First-principles data

At the vdW-DF2 level, Re4Se5Te3 [P3m1, #156] (remark: doubtful: it includes the strain energy of another functional's geometry) shows an E_f of 0.32 eV per atom.
According to r2SCAN meta-GGA, LuTaS4 [P2/c] has an E_f of -1.52 eV per atom.
At the revTPSS level, GaB3NP3 [Pm, #6] (remark: doubtful: it includes the strain energy of another functional's geometry) shows an E_f of -0.02 eV per atom.
According to MACE-MPA-0 (machine-learned potential), CdHg2ZnTe4 [I-4, #82] has an E_f of -0.34 eV per atom.
At the MACE-MPA-0 (machine-learned potential) level, Nb5Mo [P4/mmm, #123] shows an E_f of -0.04 eV per atom.
At the DFT-LDA level, Mo2TiSe6 [C2/m, #12] (remark: doubtful: it includes the strain energy of another functional's geometry) shows an E_f of -0.74 eV per atom.
According to DFT (PBEsol), BeCdZnSe3 [Imm2, #44] has an E_f of -0.63 eV per atom.
At the r2SCAN meta-GGA level, Cd2Nb2O7 [C2/m, #12] shows an E_f of -2.37 eV per atom.